| compound | space group | system | theory | remark | result |
|---|---|---|---|---|---|
| LiCd2GaSe4 | I-4 | - | GGA-PBEsol | - | hole effective mass (harmonic mean over directions) 0.336 m0; isotropic shear modulus μ (Hill approximation) 16.40 GPa; E_Hill 43.82 GPa; second-order elastic constant C11 58.59 GPa; second-order elastic constant C12 39.37 GPa |
| monoclinic ordered GeSe0.25Te0.75 | #6 | +0.8% uniaxial strain along [100] | LDA | doubtful: the gap is so narrow that the bands may be inverted | hole effective mass (harmonic mean over directions) 0.135 m0 |